With DFT-LDA, we obtain for Zr₄GaSi in #97 a density of states within about 0.4 eV of the Fermi level of 0.874 states/eV per atom.
Calculations on a neutral Fe vacancy (site 1 of 4) in Fe₄Co₃PtNi₂ in #38 (50-atom cell) with DFT (PBEsol) yield a density of states within about 0.4 eV of the Fermi level of 1.134 states/eV per atom, a spin polarisation near the Fermi level of -32.55 %, a net spin moment of the cell of 80.96 μB and a largest spin moment on one atom of 2.724 μB.
With r2SCAN+rVV10, we obtain for a neutral Ir vacancy in Ru2IrNiAl4 in R-3m (32-atom cell) a density of states within about 0.4 eV of the Fermi level of 0.213 states/eV per atom.
Calculations on Ta₂NbVN₄ in #25 with DFT (PBEsol) yield a density of states within about 0.4 eV of the Fermi level of 0.140 states/eV per atom.
With r2SCAN+D3(BJ), we obtain for ZrI2Cl in Ama2 a density of states within about 0.4 eV of the Fermi level of 0.445 states/eV per atom.
With vdW-DF-cx, we obtain for a neutral Sb vacancy in Ti4AuSbN2 in P-6m2 (32-atom cell) a density of states within about 0.4 eV of the Fermi level of 0.692 states/eV per atom.
Calculations on Ti₂VO₆ in #21 with r2SCAN meta-GGA yield a density of states within about 0.4 eV of the Fermi level of 0.206 states/eV per atom, a spin polarisation near the Fermi level of 95.56 % and a largest spin moment on one atom of 0.701 μB.
Calculations on Ni2B in I4/mcm with HSE06 hybrid DFT yield a density of states within about 0.4 eV of the Fermi level of 0.382 states/eV per atom.
With TM, we obtain for a neutral Ca antisite on the Rh site in CaRh₃O₄ in #223 (32-atom cell) a density of states within about 0.4 eV of the Fermi level of 0.765 states/eV per atom.
With HSE06 hybrid DFT, we obtain for an As dopant on a Si site in CeMo₂CSi₂ in #123 (1 in 8) a density of states within about 0.4 eV of the Fermi level of 0.601 states/eV per atom.
With r2SCAN meta-GGA, we obtain for Ti3Al3Si2C4 in P-3m1 a density of states within about 0.4 eV of the Fermi level of 0.242 states/eV per atom.
Calculations on Au₈In₂SnPbSb₄ in #65 with DFT (PBEsol) yield a density of states within about 0.4 eV of the Fermi level of 0.432 states/eV per atom, a highest zone-centre vibration of the computed cell of 141.3 cm⁻¹ and an energy of mixing from Au4InSnSb2 and Au4InPbSb2 in the I4/mmm structure of -1.850 meV/atom.
With HISS, we obtain for TaCoNiSi₃ in #160 (remark: doubtful: the average over energy may be far from the value at the Fermi level itself, and can even change the other way) a density of states within about 0.4 eV of the Fermi level of 0.129 states/eV per atom.
With BLYP, we obtain for YNiIn2 in Cmcm a density of states within about 0.4 eV of the Fermi level of 0.546 states/eV per atom.
With r2SCAN meta-GGA, we obtain for a Pd dopant on an Ag site in ScAgGa in #187 (8.33% Pd) a density of states within about 0.4 eV of the Fermi level of 0.553 states/eV per atom.
With r2SCAN meta-GGA, we obtain for a H dopant on an O site in Zr₃O in #182 (1 in 6) a density of states within about 0.4 eV of the Fermi level of 0.669 states/eV per atom.
Calculations on HfTi2Ni2Si3 in Pm with r2SCAN-L yield a density of states within about 0.4 eV of the Fermi level of 0.818 states/eV per atom.
With MS1, we obtain for MnFe₃Co₃ in #42 a density of states within about 0.4 eV of the Fermi level of 0.649 states/eV per atom, a spin polarisation near the Fermi level of -12.36 % and a largest spin moment on one atom of 2.633 μB.
With DFT (PBEsol), we obtain for Pt₂Ni₃ in #139 a density of states within about 0.4 eV of the Fermi level of 1.572 states/eV per atom, a spin polarisation near the Fermi level of -41.91 % and a largest spin moment on one atom of 0.704 μB.
Calculations on a Lu dopant on a Sc site (next to 2 In and 10 Sc) in Sc₇In in #225 (1 in 28) with r2SCAN-L (remark: doubtful: the average over energy may be far from the value at the Fermi level itself, and can even change the other way) yield a density of states within about 0.4 eV of the Fermi level of 1.527 states/eV per atom.
Calculations on V₃W₃Mo in #2 with DFT (PBEsol) yield a density of states within about 0.4 eV of the Fermi level of 0.737 states/eV per atom.
With BEEF-vdW, we obtain for Ge substituting for As (8-fold site) in Zr3Ti4As4 in Immm (8.33% Ge) a density of states within about 0.4 eV of the Fermi level of 0.726 states/eV per atom.
With DFT (PBEsol), we obtain for Zr₃Ti₂Pt₃ in #193 a density of states within about 0.4 eV of the Fermi level of 1.028 states/eV per atom.
With rev-vdW-DF2, we obtain for a Pb dopant on a Sb site in BaRh₂Sb in #166 (1 in 8) a density of states within about 0.4 eV of the Fermi level of 0.648 states/eV per atom.
Calculations on a Ga dopant on a Si site (site 3 of 3) in Y₂Ir₃Si₅ in #15 (1 in 20) with DFT (PBEsol) yield a density of states within about 0.4 eV of the Fermi level of 0.369 states/eV per atom.
With HSE06 hybrid DFT, we obtain for a Sc dopant on a W site in WRh₃ in #194 (1 in 6) a density of states within about 0.4 eV of the Fermi level of 0.518 states/eV per atom.
Calculations on an Ag dopant on an Au site in CaMg₂Au₂ in #10 (1 in 12) with DFT (PBEsol) yield a density of states within about 0.4 eV of the Fermi level of 0.460 states/eV per atom.
Calculations on a neutral Ba vacancy (4-fold site) in Ba₈Pt₅ in #38 (26-atom cell) with r2SCAN meta-GGA yield a density of states within about 0.4 eV of the Fermi level of 0.609 states/eV per atom.
Calculations on PdNi₇Ge₂Si₆ in #6 with HSE03 yield a density of states within about 0.4 eV of the Fermi level of 0.236 states/eV per atom.
With SOGGA, we obtain for ordered Ta₀.₅Nb₂.₅Ir in #115 a density of states within about 0.4 eV of the Fermi level of 0.730 states/eV per atom.
Calculations on a Zn dopant on a Pt site in Mg₆PtIn₂ in #157 (1 in 6) with SG4 yield a density of states within about 0.4 eV of the Fermi level of 0.364 states/eV per atom.
With DFT (PBEsol), we obtain for a neutral In vacancy in Ti₄InSbN₂ in #187 (32-atom cell) a density of states within about 0.4 eV of the Fermi level of 0.628 states/eV per atom.